Within r2SCAN+U, the rubidium neptunium chloride Rb2NpCl8 (C2/m, No. 12) is found to have an absolute local spin moment on Np including SOC of 2.73 Bohr magnetons and a net μ_spin (SOC) of 2.88 μB per formula unit.

Within r2SCAN+rVV10, Ba2MgUTe5 (Cmc21) is found to have an absolute local spin moment on U including SOC of 2.02 Bohr magnetons.

intermetallic NiPt4Ag (P4/mmm, No. 123) was studied in DFT (r2SCAN), where its absolute local spin moment on Ni including SOC equals 1.04 Bohr magnetons and its net μ_spin (SOC) equals 1.79 μB per formula unit.

Within r2SCAN+U, the sodium thallium uranium bromide NaTlUBr6 (P-31c, No. 163) is found to have an absolute local spin moment on U including SOC of 1.85 Bohr magnetons and a net μ_spin (SOC) of 1.90 μB per formula unit.

Within r2SCAN+rVV10, the rubidium yttrium uranium selenide Rb2YUSe4 (P2/m, No. 10) is found to have an absolute local spin moment on U including SOC of 2.53 Bohr magnetons and a net μ_spin (SOC) of 2.89 μB per formula unit.

the strontium americium oxide Sr2AmO4 (Pbam, No. 55) was studied in DFT (r2SCAN), where its absolute local spin moment on Am including SOC equals 4.36 Bohr magnetons.

Within DFT (r2SCAN), intermetallic VFeNiPt (I-4m2, No. 119) is found to have an absolute local spin moment on V including SOC of 1.59 Bohr magnetons, an absolute local spin moment on Fe including SOC of 2.86 Bohr magnetons, an absolute local spin moment on Ni including SOC of 0.44 Bohr magnetons, an absolute local spin moment on Pt including SOC of 0.18 Bohr magnetons and a net μ_spin (SOC) of 1.52 μB per formula unit.

Within DFT (r2SCAN), intermetallic Hf2Co2In (Immm, No. 71) is found to have an absolute local spin moment on Co including SOC of 1.11 Bohr magnetons and a net μ_spin (SOC) of 1.54 μB per formula unit.

Y2Sc2BiSb (I4mm) was studied in r2SCAN+rVV10, where its absolute local spin moment on Y including SOC equals 0.25 Bohr magnetons, its absolute local spin moment on Sc including SOC equals 0.65 Bohr magnetons and its net μ_spin (SOC) equals 3.02 μB per formula unit.

the magnesium cadmium neptunium oxide MgCdNp2O8 (Cmmm, No. 65) was studied in DFT (r2SCAN), where its absolute local spin moment on Np including SOC equals 0.86 Bohr magnetons.

the potassium sodium tungsten fluoride KNaWF6 (P-31c, No. 163) was studied in r2SCAN+U, where its absolute local spin moment on W including SOC equals 0.92 Bohr magnetons and its net μ_spin (SOC) equals 1.92 μB per formula unit.

Within r2SCAN+rVV10, the rubidium osmium chloride Rb3OsCl8 (P6_3mc, No. 186) is found to have an absolute local spin moment on Os including SOC of 1.51 Bohr magnetons and a net μ_spin (SOC) of 2.90 μB per formula unit.

FrCdCmSe3 (Cmcm) was studied in r2SCAN+rVV10, where its magnitude of the Cm spin magnetic moment with spin-orbit coupling equals 6.59 Bohr magnetons.

Within r2SCAN+rVV10, Mn3Cr2Te8 (P-3m1) is found to have an absolute local spin moment on Mn including SOC of 3.95 Bohr magnetons, an absolute local spin moment on Te including SOC of 0.18 Bohr magnetons and a net μ_spin (SOC) of 17.37 μB per formula unit.

Within r2SCAN+rVV10, the potassium yttrium uranium sulfide K3YU2S6 (C2/m, No. 12) is found to have an absolute local spin moment on U including SOC of 2.40 Bohr magnetons and a net μ_spin (SOC) of 5.77 μB per formula unit.

PuSbO5 (C2/c) was studied in r2SCAN+U, where its absolute local spin moment on Pu including SOC equals 2.52 Bohr magnetons.

Within r2SCAN+U, YbFeO4 (I41/amd) is found to have an absolute local spin moment on Yb including SOC of 0.80 Bohr magnetons, an absolute local spin moment on Fe including SOC of 2.48 Bohr magnetons and a net μ_spin (SOC) of 2.12 μB per formula unit.

BaMn2AmO5 (P4/mmm) was studied in r2SCAN+U, where its absolute local spin moment on Mn including SOC equals 3.71 Bohr magnetons, its absolute local spin moment on Am including SOC equals 5.29 Bohr magnetons and its net μ_spin (SOC) equals 5.71 μB per formula unit.

the uranium technetium germanide U4Tc7Ge6 (Im-3m, No. 229) was studied in DFT (r2SCAN), where its absolute local spin moment on U including SOC equals 0.79 Bohr magnetons, its absolute local spin moment on Tc including SOC equals 0.22 Bohr magnetons and its net μ_spin (SOC) equals 1.93 μB per formula unit.

MnSnRuO6 (P42nm) was studied in r2SCAN+U, where its absolute local spin moment on Mn including SOC equals 2.75 Bohr magnetons, its absolute local spin moment on Ru including SOC equals 1.17 Bohr magnetons and its net μ_spin (SOC) equals 1.01 μB per formula unit.

Within DFT (r2SCAN), Zr3WFe8 (R3m) is found to have an absolute local spin moment on W including SOC of 0.21 Bohr magnetons and a net μ_spin (SOC) of 16.46 μB per formula unit.

Sc5Co2Sn (I4/mcm) was studied in DFT (r2SCAN), where its absolute local spin moment on Co including SOC equals 1.00 Bohr magnetons.

Within DFT (r2SCAN), the calcium uranium nitride Ca4UN4 (C2/m, No. 12) is found to have an absolute local spin moment on U including SOC of 0.83 Bohr magnetons.

Within DFT (r2SCAN), the sodium lead rhodium fluoride Na2PbRhF8 (P2/m, No. 10) is found to have an absolute local spin moment on Rh including SOC of 0.56 Bohr magnetons and a net μ_spin (SOC) of 0.97 μB per formula unit.